Simulation summary

a CoPd2Pt2(1 1 -2) slab (space group No. 10) was studied in r²SCAN, where its work function equals 5.21 eV.
Cd2HgTe3 (space group No. 9) was studied in r2SCAN+rVV10, where its theoretical least direct gap equals 0.59 eV.
Within r²SCAN, the (210) surface of AlIr2O6 (space group Pbcn) is found to have a work function of 6.02 eV.
S4ScSiTl (space group No. 4) was studied in r²SCAN, where its volume equals 23.4 Å³ per atom.
GeN2ScTi2 (space group No. 186) was studied in r²SCAN, where its formation energy equals -1.54 eV per atom.
FO5SSb (space group No. 14) was studied in r2SCAN+rVV10, where its shear modulus equals 43 GPa and its Young's modulus equals 106 GPa.
CaFN3Th2 (space group No. 166) was studied in HSE, where its theoretical least direct gap equals 2.83 eV and its theoretical band gap with spin-orbit coupling equals 2.13 eV.
Within r²SCAN, CoLa4Ni16Ru3 (space group No. 174) is found to have a bulk modulus of 128 GPa.